Simulation summary

When HfWO4 (space group Cmmm) is calculated with PET-OMAD-S (machine-learned potential) (remark: without LO-TO splitting), the highest zone-center phonon frequency is 720 cm-1. When MgScGaO4 (space group R3m) is calculated with PBE (remark: without LO-TO splitting), the highest zone-center phonon frequency is 643 cm-1.